Simulation summary

According to r2SCAN ΔSCF, B on Al's site next to a vacancy of N in wurtzite AlN in P63mc (charge -1, atom: N with 1 B at 1.55 Å and 3 Al at 1.90 to 1.94 Å, 1.5 Å from the defect) (remark: such values missed their lab check) has a core-level N 1s binding-energy shift (relative to the perfect crystal) of 0.01 eV, an initial-state part of the N 1s shift (relative to the perfect crystal) of 0.13 eV and a final-state (screening) part of the N 1s shift (relative to the perfect crystal) of -0.12 eV.
According to ωB97M-V//ωB97X-D3(BJ), gaseous AsH2(NMe2) (name: (dimethylamino)arsine) (remark: not checked against measurements) has a vertical ionization energy of 8.55 eV and an adiabatic ionization energy of 7.76 eV.
According to HISS, interstitial O in amorphous InGaZnO4 (at a site where it rests at charge 0 as a peroxide ion, with O bonded to Ga at 1.85 Å, In at 2.28 Å, In at 2.29 Å, and O bonded to Zn at 1.96 Å, In at 2.22 Å) (remark: a learned potential made the glass; not checked against measurements, and a related check on crystals missed; one site in one model) has a transition level below conduction band (0/-2) of 1.46 eV and a transition level above valence band (0/-2) of 1.97 eV.
According to transition-state theory on r2SCAN+rVV10 (no better than guessing on published processes), the initial uptake of (2,4-dimethylpentadienyl)(ethylcyclopentadienyl)ruthenium after the inhibitor 3-hexyne (100 Pa; a layer with a one-molecule gap in each cell wherever it stays) on adsorbate-free Ru(0001) against model SiOCH (methylated a-SiO$_{2}$, 2.8 Si-bound CH$_{3}$ and 1.4 OH per square nanometre) (under 10 Pa of precursor) (remark: this method missed its lab check on sticking probabilities; first steps on ideal surfaces, not a film's selectivity; one patch of a glass that a learned potential made; the slab may have a lower form; this approach missed its lab check on selectivity; uptake on Ru(0001) is rough; uptake on SiOCH may be too low) has a log10 of the uptake rate on Ru(0001) over that on SiOCH (250 °C) of 1.7 and a log10 of the uptake rate on Ru(0001) over that on SiOCH (350 °C) of 0.9.
At the LDA level, a 4-layer stack of InSe in AbbA BccB CbbC AccA stacking (bottom-up stacking notation, uppercase anions) (remark: not checked against measurements) shows a mean electrostatic potential at layer 2's atoms minus layer 1's (from the bottom) of 1.7 mV, a mean electrostatic potential at layer 3's atoms minus layer 2's (from the bottom) of 0.0 mV and a mean electrostatic potential at layer 4's atoms minus layer 3's (from the bottom) of -1.7 mV.
According to r2SCAN + Landauer transport, P segregated to the Σ3 (111)[1$\bar{1}$0] symmetric tilt GB in body-centred cubic W (interstitial solute, 5.75×10¹⁴ atoms/cm²) (remark: this method missed its lab check on pure metals' clean boundaries; the solute changed the boundary's structure; the functionals differ widely on the added resistance; may not be converged) has a specific resistance added to the clean boundary's of 0.26 fΩ m², a specific resistance of 1.72 fΩ m², a mean electron reflection probability of 59.3 % and a Landauer conductance per area of 0.3439 ×10¹⁵ S/m².
According to transition-state theory on ωB97M-V//r2SCAN+rVV10, the reaction O-H* + Hf(MeCp)2Me(OMe) → O-Hf(MeCp)2(OMe)* + CH4 (Hf(MeCp)2Me(OMe) = methoxo(methyl)bis(methylcyclopentadienyl)hafnium) on amorphous HfO2 with 6.7 OH per nm² (1.19 nm² cell, gas at 10 Pa) (remark: r2SCAN+rVV10 missed its lab check on sticking probabilities; a lower path may exist; one patch of a glass that a learned potential made; with estimated vibrations) has a log10 of the net rate per site in s⁻¹, ignoring competing reactions (150 °C) of -2.2, a log10 of the net rate per site in s⁻¹, ignoring competing reactions (250 °C) of -0.2, a log10 of the net rate per site in s⁻¹, ignoring competing reactions (350 °C) of -0.7 and a log10 of the net rate per site in s⁻¹, ignoring competing reactions (450 °C) of -1.3.
At the HSE06 on r2SCAN+rVV10 geometries level, (Zn, W) co-doped layered hexagonal AlN with 25% Zn and 8.33% W on the cation sites, layers held flat (σ = 0, single SQS configuration, Al$_{32}$Zn$_{12}$W$_{4}$N$_{48}$) (remark: not checked against measurements; a structure wasn't relaxed in its final electronic state; an electronic state is unsure; a structure has almost no gap, so the k-mesh may be too coarse) shows an energy relative to the wurtzite phase of 217.0 meV per formula unit.
According to ωB97M-V//ωB97X-D3(BJ), the gas-phase ion-pair formation e⁻ + WO2(NEtMe)2 → WO(NEtMe)2⁺ + O⁻ + e⁻ (remark: not checked against measurements) has a thermochemical threshold energy at 0 K of 11.90 eV.
According to HSE06-D3//r2SCAN+rVV10, SiH4 adsorbed on bare rutile GeO2(110) (coverage 0.93 per nm², intact) (remark: not checked against measurements; depends on the slab's thickness; at best metastable, as a reacted form is lower in r2SCAN+rVV10) has an adsorption energy (negative if bound) of -0.57 eV.
According to harmonic transition-state theory on r2SCAN+rVV10//rev-vdW-DF2, loss of one F atom from adsorbed AlFI$_{2}$ to the surface, forming AlI$_{2}$* and F*, on Al-terminated Al$_{3}$Ta(110) (remark: the same calculation in rev-vdW-DF2 missed its lab check on barriers) has a log10 of the forward rate constant in s⁻¹ (200 °C) of 4.8, a log10 of the forward rate constant in s⁻¹ (300 °C) of 6.3, a log10 of the forward rate constant in s⁻¹ (400 °C) of 7.3, a log10 of the backward rate constant in s⁻¹ (300 °C, per site at unit coverages) of 12.4 and a log10 of the reaction probability per collision from the gas (300 °C) of 0.0.
According to r2SCAN+rVV10 on rescaled rev-vdW-DF2 geometries, substitutional Al at the Ir site 0.8 Å below the Si-terminated IrSi(011) surface (crystal axes b, a, c in order of increasing length) (remark: the same calculation in rev-vdW-DF2 missed its lab check on pure metals) has a substitution energy (Al taken from solid Al, Ir returned to solid Ir) of 0.10 eV.
According to HSE06, Pd in an interstitial position in diamond (C) (atoms exchanged with reservoirs of the pure elements) (remark: a lower state may be missing; not converged with the cell's size; a hybrid suits this metal reservoir poorly; not checked against measurements) has a formation energy with Fermi level in mid gap of 21.38 eV, a most stable charge with Fermi level in mid gap of 0.00 e, a formation energy with Fermi level at valence band top (charge +1) of 20.20 eV, a formation energy with Fermi level at valence band top (charge 0) of 21.38 eV, a formation energy with Fermi level at valence band top (charge -1) of 24.58 eV and a formation energy with Fermi level at valence band top (charge -2) of 29.40 eV.
At the harmonic transition-state theory on optB88-vdW//rev-vdW-DF2 level, the reaction Al(CH3CH(CH2)CH3)I2* → Al(CH3CH(CH2)CH3)I* + I* on Al-terminated θ-CuAl2(001) (remark: the same calculation in rev-vdW-DF2 missed its lab check on barriers) shows a log10 of the forward rate constant in s⁻¹ (200 °C) of 10.8, a log10 of the forward rate constant in s⁻¹ (300 °C) of 11.2, a log10 of the forward rate constant in s⁻¹ (400 °C) of 11.4, a log10 of the backward rate constant in s⁻¹ (300 °C, per site at unit coverages) of 12.1 and a log10 of the reaction probability per collision from the gas (300 °C) of 0.0.
At the ωB97M-V//ωB97X-D3(BJ) level, gas-phase cleavage of the parent ion PtF$_{2}$⁺ into the fragment ion PtF⁺ and atomic F (remark: not checked against measurements; a ground state's spin is unsure) shows a dissociation energy at 0 K of 2.86 eV.
According to HSE06, La/Ta co-substituted Pca2₁ ZrO$_{2}$ (La on 6.25% of cation sites, Ta on 6.25% of cation sites) (σ = 0, Zr$_{28}$La$_{2}$Ta$_{2}$O$_{64}$ SQS (one configuration), monodomain, direction 1 = longest axis, direction 3 = +P defined from the fluorite structure) (remark: not checked against measurements) has a piezoelectric constant d33 of -2.1 pm/V, a piezoelectric constant d31 of -6.4 pm/V, a piezoelectric constant d32 of -1.9 pm/V, a piezoelectric constant d15 of -4.9 pm/V, a piezoelectric constant d24 of 8.0 pm/V and a piezoelectric constant d33,f of a clamped film (along c) of -4.30 pm/V.